vacuum-separated ZrO2 (101) slab containing 6 cation planes and constructed from the tetragonal structure (space group P42/nmc), clean slab co-doped (1 Al_Zr, 1 F_O) per 45 Å² cell, dopants in the cation layer beneath the outermost one, indexed on a 3.6 × 3.6 × 5.2 Å cell | r2SCAN on r2SCAN+rVV10 geometries (remark: the same calculation in r2SCAN+rVV10 missed its lab check) | dopant segregation energy referenced to the central layers of the film (negative values favour segregation): -0.273 eV per Al
vacuum-separated HfO2 (101) slab containing 6 cation planes and constructed from the tetragonal structure (space group P42/nmc), indexed on a 3.6 × 3.6 × 5.2 Å cell, with 2 H2O taken up on each face, doped with 1 Al for Hf and 1 interstitial H per 45 Å² cell, dopants in the outermost cation layer at the face with the lower vacuum level before doping | LDA on r2SCAN+rVV10 geometries (remark: the same calculation in r2SCAN+rVV10 missed its lab check; the doped film is only metastable; the doped film is only metastable with the dopants in the middle) | dopant segregation energy referenced to the central layers of the film (negative values favour segregation): -1.196 eV per Al